DFT results

Q: What does HSE06 hybrid DFT give for the H interstitial next to a substitutional F impurity at the O site in polar orthorhombic HfO₂ (space group Pca2₁) (remark: shallow levels aren't counted)?
A: The maximum stable charge is 2 e and the lowest stable net charge is -2 e.